DFT results

## substitutional N on the O site near the amorphous Al₂O₃/bixbyite In₂O₃(001) interface, 0.1 Å away from interface 1, within the bixbyite In₂O₃
TASK results
remark: one site in one model; a metastable level in HSE06; includes a wider rearrangement of the stack; the same calculation in HSE06 missed its lab check
transition level above valence band of bixbyite In2O3 (+2/+1): 1.14 eV
transition level above valence band of bixbyite In2O3 (+1/0): 0.13 eV